DFT (r2SCAN) run on AgGa7 in No. 225, Ge atom occupying a Ga lattice site (GeGa) (next to 12 Ga), 1 of 28 replaced finished: unit-cell parameter a = 8.261 Å, mean dopant–neighbour distance over the 12 closest atoms = 2.919 Å, volume change per atom = 0.237 %
DFT-PBEsol run on Ir8SiO15 in No. 146, closely spaced impurity pair finished: unit-cell parameter a = 14.21 Å, c = 8.277 Å, closest separation of the Si atom pair = 2.476 Å
DFT (r2SCAN) run on Ba2PtZn2 in C2/m finished: unit-cell parameter a = 12.13 Å, lattice parameter b = 4.369 Å, c = 12.29 Å
DFT (r2SCAN) run on La6GeAs3S2 in P-1 finished: unit-cell parameter a = 4.331 Å, lattice parameter b = 8.659 Å, c = 9.671 Å
DFT (r2SCAN) run on Ga2AlPAs2 in No. 5 finished: unit-cell parameter a = 5.601 Å, lattice parameter b = 16.78 Å, c = 5.601 Å
DFT (r2SCAN) run on V5RuSi2 in No. 115, Ge atom occupying a Si lattice site (Ge_{Si}), 1 of 8 replaced finished: unit-cell parameter a = 4.652 Å, c = 4.713 Å, mean dopant–neighbour distance over the 12 closest atoms = 2.632 Å, volume change per atom = 0.485 %
DFT (r2SCAN) run on Ti4Fe3Pd in No. 123 (remark: doubtful) finished: unit-cell parameter a = 4.289 Å, c = 6.099 Å
DFT-PBEsol run on Cu3AsS4 in No. 215 finished: unit-cell parameter a = 5.227 Å
DFT (r2SCAN) run on Sr4IrO6 in No. 167, As atom occupying an O lattice site (AsO), 1 of 24 replaced finished: unit-cell parameter a = 9.691 Å, c = 12.14 Å, average distance from the dopant atom to the nearest neighboring atom = 1.956 Å, volume change per atom = 2.457 %
DFT (r2SCAN) run on Al4PAsSb2 in No. 160, Zn atom occupying an Al lattice site (ZnAl) (next to 1 As and 3 P), 1 of 16 replaced finished: unit-cell parameter a = 4.131 Å, c = 41.13 Å, mean dopant–neighbour distance over the 4 closest atoms = 2.483 Å, volume change per atom = -0.477 %
hybrid DFT (HSE06) run on GaAl2Sb3 in Cc finished: unit-cell parameter a = 7.544 Å, lattice parameter b = 13.07 Å, c = 7.544 Å, crystal density = 4.632 g/cm^3, average nearest-neighbor distance = 2.664 Å, ∠(a, c) of the conventional cell = 109.5 °
DFT (r2SCAN) run on YAuSi in P63/mmc finished: unit-cell parameter a = 4.245 Å, c = 7.964 Å